Calculated properties

According to PBEsol, cubic CdSe (space group F4̄3m) (remark: without LO-TO splitting) has a highest zone-center phonon frequency of 167 cm-1. When it is measured, the zone-centre TO phonon is 169 cm⁻¹ (zincblende, 300 K).